First-principles data

Compound; Symmetry; System; Theory; Remark; Result
WC (tungsten carbide); P-6m2, #187; WC-type phase, hydrostatically compressed to 8 GPa, then stretched along [2-1-10], other stresses kept at their preload values, stress and strain measured from the preloaded state; r2SCAN; -; "[0001] lateral strain at a longitudinal tensile strain of 15% -1.8 %; [0001] lateral strain at a longitudinal tensile strain of 17.5% -2.1 %; [0001] lateral strain at a longitudinal tensile strain of 20% -2.3 %; [0001] lateral strain at a longitudinal tensile strain of 22.5% -2.6 %; [0001] lateral strain at a longitudinal tensile strain of 25% -2.8 %; [0001] lateral strain at a longitudinal tensile strain of 27.5% -3.1 %"
beta-Si3N4; P63/m; Tc on Si's site, charge 0, spin 1/2, about Cs symmetry, nucleus: N with 2 Si at 1.71 Å and 1 Tc at 2.02 Å, 2.02 Å from the atom with the most spin; HSE06; -; "smallest-magnitude principal value of the ¹⁴N hyperfine tensor -3.68 MHz; ¹⁴N principal hyperfine coupling constant (middle by magnitude) -5.79 MHz; largest-magnitude principal value of the ¹⁴N hyperfine tensor -6.74 MHz; core contribution to A_iso(¹⁴N) -0.16 MHz"
orthorhombic Sb2Se3; Pnma; Cd on Sb's site, on the 4c site with 6 Se neighbours at a mean 2.95 Å; r2SCAN+rVV10; -; "Bader charge on Cd for defect charge state q = +1 0.84 e; Bader charge on Cd for defect charge state q = -1 0.81 e"
exchange reaction PtF6(g) + TiCl4(g) → PtClF5(g) + TiCl3F(g); -; -; transition-state theory with Eckart tunneling on r2SCAN-D4//ωB97X-D3(BJ); "not checked against measurements; in ωB97M-V at 300 °C it's limited by collisions, so only an upper bound; overstated, as the saddle lies below the reactants; the pair may be trapped as a complex; strong spin-orbit coupling is left out"; "log₁₀[k_∞(100 °C)/(cm³ molec⁻¹ s⁻¹)] -14.1; log₁₀[k_∞(200 °C)/(cm³ molec⁻¹ s⁻¹)] -14.0; log₁₀[k_∞(300 °C)/(cm³ molec⁻¹ s⁻¹)] -13.9; log₁₀[k_∞(400 °C)/(cm³ molec⁻¹ s⁻¹)] -13.9"
surface-hydroxylated m-HfO2(-111) (2.3 OH_t and 2.3 OH_br per nm²); -; "C atom (in C8H24N4Ta; bonded to 3 H and N; one of 8 alike) of the adsorbed product of the step O-H* + Ta(NMe2)5 → O-Ta(NMe2)4* + HNMe2, at a coverage of 0.76/nm²"; HSE06 ΔSCF on r2SCAN+rVV10 geometries; "its lab check passed, but had no case like this; the product may have lower forms"; C 1s BE (vs. E_vac of the adsorbate-free surface, one-point calibration to experiment) 290.75 eV
grain-boundary Si in bcc W (Σ5 (001) twist); -; occupying W lattice sites, 1.0 solutes per nm²; PBEsol + Landauer transport; "the same calculation in r2SCAN missed its lab check on pure metals' clean boundaries; may not be converged"; "Δγ_GB (specific resistance change from the clean GB) -0.21 fΩ m²; areal resistance 1.68 fΩ m²; mean reflection coefficient for electrons 61.8 %; conductance per area from the Landauer formula 0.3679 ×10¹⁵ S/m²"
amorphous indium gallium zinc oxide with an atomic ratio of In:Ga:Zn = 1:4:1; -; "O atom (bonded to 3 Ga; 2.78 Å from the defect) at an O vacancy (charge 0; the missing O was bonded to 3 Ga; nearest metals Ga at 1.5 Å, Ga at 1.6 Å, Ga at 2.6 Å, Ga at 3.5 Å and Zn at 3.5 Å)"; r2SCAN; "not checked against measurements; a learned potential made the glass; with the core hole its sign may differ"; "initial-state O 1s core-level binding energy shift relative to the O average in the defect-free film 0.24 eV; initial-state contribution to the O 1s binding energy shift, referenced to the same atom with no defect present -0.70 eV"
gas-phase protolysis MnCp2 + CH3CH2OH → Mn(CH3CH2O)Cp + CpH; -; -; ωB97X-D3(BJ); a ground state's spin is unsure; "reaction entropy ΔS_r (298 K, 1 bar) 24.6 J/(mol K); ΣZPE(products) − ΣZPE(reactants) -1.3 kJ mol⁻¹"
Si3Ge (P-4m2) with Tl on 4.17% of the Si sites (1.5×10²¹ cm⁻³); -; ordered alloy, periodic array of neutral dopants, site beside 2 Si and 2 Ge, at the undoped r2SCAN lattice, site symmetry mm2, no spin-orbit coupling; LAK on r2SCAN geometries; "the same calculation in HSE06 missed its lab check; another form is close in energy, and other methods may prefer it"; "c-axis optical mass m*_opt (undoped host, rigid bands, same hole concentration) 0.390 m_0; Drude optical mass transverse to c for the rigid valence bands of the undoped host with the same number of holes 0.388 m_0"
single Cl atom on free-standing graphene with a divacancy whose 4 edge carbons are substituted by O; -; at the saddle point for passage through the sheet; rev-vdW-DF2 on r2SCAN+rVV10 geometries; "bonds of the sheet break open; the spin state depends on the k-mesh"; total spin magnetic moment 0.00 μB
P diffusion along the Σ5 (310)[001] symmetric tilt grain boundary in bcc Mo; -; -; PBEsol; the same calculation in r2SCAN missed its lab check; "energy difference between substitutional P and the most stable state of P there 0.37 eV; excess energy of interstitial or interstitialcy P over the most favorable P state there 0.00 eV"
the aqueous reaction CH3COOH + SiF(NHSiH3)3 → SiF(NHSiH3)2(OC(O)(CH3)) + SiH3(NH2); -; undissociated molecules at 1 mol/L in pure water, no explicit solvent; ωB97M-V/SMD//B3LYP-D4; checked against only a few measurements; "reaction Gibbs energy Δ_rG at 25 °C -12.3 kJ mol⁻¹; ΔE_elec of reaction -12.9 kJ mol⁻¹"